According to LDA, Sc2TiSiO7 [Cm, #8] has a volume of 11.9 Å³ per atom.
At the PBEsol level, the (11-20) surface of V2CAs [P63/mmc] (4.6 Å film) shows a work function of 4.35 eV.
According to PBEsol, Fe2PtPd [Pmmm] has a net magnetic moment of 1.62 μB per atom.
At the Stillinger-Weber (force field) level, Cd3Zn3Se3Te2S [Cm, #8] shows a shear modulus (Hill average) of 30.32 GPa, a Young's modulus (Hill average) of 78.20 GPa, a highest zone-centre vibration of the computed cell of 407.1 cm⁻¹ and an energy of mixing from CdZnSeTe and CdZnSeS in the R3m structure of -2.573 meV/atom.
According to PBEsol, a (100)-oriented surface of CuIn2PS2 [I-4m2, #119] (d_slab = 4.0 Å) has an electron affinity of 4.21 eV.
At the HSE06@PBE level, a (010)-oriented surface of InGaAlAs3 [Imm2, #44] (d_slab = 6.2 Å) shows an ionization potential of 5.36 eV.
At the r²SCAN level, the (010) surface of HfZrN2 [C2/m] (4.8 Å film) shows a surface energy of 2.63 J/m².
At the BLYP level, a (111)-oriented surface of Zr3Al [Pm-3m, #221] (d_slab = 7.6 Å) shows a work function of 3.16 eV.